DFT results

CoNiSi$_2$ (space group Pmc2$_1$) was studied in GGA-PBE (remark: doubtful: it includes the strain energy of another functional's geometry), where its heat of formation equals -0.5 eV per atom.
Within GGA-PBEsol, PtInGa (space group F-43m) (remark: doubtful: it includes the strain energy of another functional's geometry) is found to have a heat of formation of -0.5 eV per atom.
hafnium mononitride (space group P6$_3$/mmc) was studied in PW91 (remark: doubtful: it includes the strain energy of another functional's geometry), where its heat of formation equals -1.9 eV per atom. When HfN (Fm-3m) is measured, the formation enthalpy is -369.3 kJ/mol, or -1.914 eV/atom (298 K).
Within GGA-PBE, a free-standing 2D crystal of GeSb$_2$Se$_2$Te$_2$ (space group R3m) (1-layer) (remark: doubtful: it includes the strain energy of another functional's geometry) is found to have a heat of formation of -0.1 eV per atom.
sodium lanthanum oxide (space group I4$_1$/amd) was studied in GGA-PBE, where its heat of formation equals -2.7 eV per atom.
Within MACE-MPA-0 (machine-learned potential), Ta$_2$Mo$_3$ (space group Fmmm) is found to have a heat of formation of -0.1 eV per atom.
A free-standing 2D crystal of HfSnSe$_4$ (space group P2/m) (1-layer) was studied in SevenNet-l3i5 (machine-learned potential) (remark: doubtful: it includes the strain energy of another functional's geometry), where its heat of formation equals -0.8 eV per atom.
VTeSe (space group P3m1) was studied in PBE+D3(BJ), where its heat of formation equals -0.5 eV per atom.